Simulation summary

PW91 gives TiNbAlC (P-6m2, hexagonal) ((0001) biaxial strain, ε = -1%) a density of states within about 0.2 eV of the Fermi level of 0.340 states/eV per atom.
PBE gives cuprostibite (Cu<sub>2</sub>Sb) ((001)-plane biaxial strain: +1.5%, cell clamped out of plane) a density of states within about 0.2 eV of the Fermi level of 0.328 states/eV per atom, an energy relative to the unstrained cell of 4.456 meV/atom and a mean in-plane stress, positive in tension of 2.657 GPa.
PBE gives Sn<sub>3</sub>As<sub>2</sub> (Pn-3m, cubic) (external pressure of 1 GPa) (remark: doubtful: the k-mesh, or the interpolation on it, may be too coarse) a density of states within about 0.2 eV of the Fermi level of 0.288 states/eV per atom.
LDA gives Ti<sub>2</sub>AlC MAX phase (P6<sub>3</sub>/mmc, hexagonal) a density of states within about 0.2 eV of the Fermi level of 0.334 states/eV per atom.
PBEsol gives Nb2AuCuSi4 (P-4m2) (on the lattice of Zr2AuCuSi4) a density of states within about 0.2 eV of the Fermi level of 0.226 states/eV per atom.
PBEsol gives Pt<sub>2</sub>GeSi (Pmn2<sub>1</sub>, orthorhombic) ((001) biaxial strain, ε = -1.5%) a density of states within about 0.2 eV of the Fermi level of 0.241 states/eV per atom.
WC predicts that Ru<sub>2</sub>NiAl<sub>3</sub> (P-3m1, trigonal) has a density of states within about 0.2 eV of the Fermi level of 0.239 states/eV per atom.
revPBE predicts that CuSn (P6<sub>3</sub>/mmc, hexagonal) (keeping the AuSn lattice) has a density of states within about 0.2 eV of the Fermi level of 0.413 states/eV per atom and a mean Fermi velocity of 10.16 10⁵ m/s.
PBE predicts that Pb<sub>2</sub>Si<sub>3</sub>C<sub>3</sub>Sn<sub>2</sub> (R3m, rhombohedral) has a density of states within about 0.2 eV of the Fermi level of 0.220 states/eV per atom.
PBE gives ZrVW (Imma, orthorhombic) ((001) biaxial strain, ε = -1%) a density of states within about 0.2 eV of the Fermi level of 1.172 states/eV per atom, an energy relative to the unstrained cell of 2.343 meV/atom and a mean in-plane stress, positive in tension of -2.178 GPa.
r2SCAN+rVV10 predicts that GdYO<sub>2</sub> (R3m, rhombohedral) (remark: doubtful) has a density of states within about 0.2 eV of the Fermi level of 0.873 states/eV per atom and a spin polarisation near the Fermi level of 0.52 %.
r2SCAN predicts that PtOTe (P3m1, trigonal) (remark: doubtful) has a density of states within about 0.2 eV of the Fermi level of 0.084 states/eV per atom.
PBEsol gives Ni<sub>4</sub>Ge<sub>3</sub>Si<sub>3</sub> (P-6m2, hexagonal) a density of states within about 0.2 eV of the Fermi level of 0.291 states/eV per atom.
LDA predicts that PtNiTe<sub>2</sub> (R3m, rhombohedral) has a density of states within about 0.2 eV of the Fermi level of 0.508 states/eV per atom and a mean Fermi velocity of 6.949 10⁵ m/s.
AM05 gives CuVSSe (Pmm2, orthorhombic) ((001)-plane biaxial strain: +1%, cell clamped out of plane) a density of states within about 0.2 eV of the Fermi level of 0.445 states/eV per atom, a mean Fermi velocity of 2.471 10⁵ m/s, a spin polarisation near the Fermi level of 99.95 % and a largest spin moment on one atom of 1.903 μB.
PBEsol predicts that WMo<sub>2</sub>C<sub>3</sub> (P-6m2, hexagonal) (external pressure of 6 GPa) has a density of states within about 0.2 eV of the Fermi level of 0.188 states/eV per atom.
PBEsol gives MnP-type PtGe (uniaxial strain ∥ [010]: +2%) a density of states within about 0.2 eV of the Fermi level of 0.283 states/eV per atom, an energy relative to the unstrained cell of 2.276 meV/atom and a uniaxial stress, positive in tension of 1.964 GPa.
PBE predicts that Y<sub>2</sub>PTe<sub>2</sub>S (P-3m1, trigonal) (external pressure of 4 GPa) has a density of states within about 0.2 eV of the Fermi level of 0.829 states/eV per atom.
LDA gives HfZr<sub>4</sub>CN<sub>4</sub> (Imm2, orthorhombic) (+2.25% [100]/[001] shear strain) a density of states within about 0.2 eV of the Fermi level of 0.305 states/eV per atom.
LAK predicts that BeAl (P-6m2, hexagonal) (external pressure of 16 GPa) has a density of states within about 0.2 eV of the Fermi level of 0.349 states/eV per atom and a mean Fermi velocity of 12.54 10⁵ m/s.
LDA gives ZrTa3AlC5 (R3m) (-0.75% uniaxial strain along [0001]) a density of states within about 0.2 eV of the Fermi level of 0.225 states/eV per atom, an energy relative to the unstrained cell of 0.896 meV/atom and a uniaxial stress, positive in tension of -3.500 GPa.
LDA predicts that alpha-Ti (P6<sub>3</sub>/mmc, hexagonal) has a density of states within about 0.2 eV of the Fermi level of 1.057 states/eV per atom and a mean Fermi velocity of 2.771 10⁵ m/s.
r2SCAN gives CaCdPb (P-62m, hexagonal) a density of states within about 0.2 eV of the Fermi level of 0.156 states/eV per atom.
r2SCAN gives fcc Fe (Fm-3m) (remark: not the ground state) a density of states within about 0.2 eV of the Fermi level of 0.793 states/eV per atom, a mean Fermi velocity of 4.508 10⁵ m/s, a spin polarisation near the Fermi level of -66.76 % and a largest spin moment on one atom of 2.927 μB. Measurements on it find an ordered moment of 0.7 μB (γ, for Fe, neutron diffraction).